First-principles data

tetragonal rutile stannic oxide
functional: PBE
remark: without LO-TO splitting
maximum zone-center phonon frequency (no LO-TO splitting): 682 cm-1
measured: highest zone-centre phonon 782 cm⁻¹ (rutile, single crystal, B2g)

potassium sodium manganese oxide K6Na8Mn2O9 [P-3]
functional: PBE+U
max. atomic spin moment ms: 4.520 μB

WMo6CrN8 [Pm], -1% biaxial strain in the (001) plane
functional: PET-OMat-S (machine-learned potential)
mean atomic volume: 10 Å^3/atom

Mg2Zn3O5 [R3m]
functional: vdW-DF2
direction-averaged hole mass mh (harmonic mean): 0.821 m0